## W₂CoPt₄Cu intermetallic in P4/mmm
DFT (r2SCAN) results
formation energy from the elements: 0.0 eV/atom